DFT results

cubic LuYOsZn (space group No. 216)
functional: r2SCAN
mean atomic volume: 20.0 A^3/atom